Calculated properties

Q: What does PBE give for TaNbS2Se2 (C2/m)?
A: The density of electronic states g(E) within roughly 0.2 eV on either side of the Fermi level is 0.505 states/eV per atom.

Q: What does PBEsol give for the (11-20) surface of Si2CGe (R3m) (6.9 Å film)?
A: The density of electronic states g(E) within roughly 0.2 eV on either side of the Fermi level is 0.287 states/eV per atom.

Task: estimate the PBEsol result for the CrMoSi₂(001) surface (No. 4) (d_slab = 9.4 Å).
Answer: density of electronic states g(E) within roughly 0.2 eV on either side of the Fermi level 0.777 states/eV per atom

Task: estimate the vdW-DF result for the Cu₂SrSb₂(100) surface (No. 129) (d_slab = 11.5 Å).
Answer: density of electronic states g(E) within roughly 0.2 eV on either side of the Fermi level 0.324 states/eV per atom

Task: estimate the r2SCAN result for the AgCeSb₂(100) surface (No. 129) (d_slab = 8.7 Å) (remark: doubtful).
Answer: density of electronic states g(E) within roughly 0.2 eV on either side of the Fermi level 0.962 states/eV per atom and DOS spin polarization near EF 51.74 %

Q: What does PBE give for the ZnZrHf(110) surface (No. 107) (d_slab = 6.8 Å)?
A: The density of electronic states g(E) within roughly 0.2 eV on either side of the Fermi level is 0.997 states/eV per atom.

Task: estimate the PBEsol result for the D019 Co₃Mo(0001) surface (d_slab = 8.2 Å).
Answer: density of electronic states g(E) within roughly 0.2 eV on either side of the Fermi level 1.150 states/eV per atom, DOS spin polarization near EF -37.51 % and largest atomic spin magnetic moment 0.733 μB

Task: estimate the PBEsol result for a (10-10) film of Ti (about 13 Å thick, with Ta for the outermost Ti).
Answer: density of electronic states g(E) within roughly 0.2 eV on either side of the Fermi level 1.347 states/eV per atom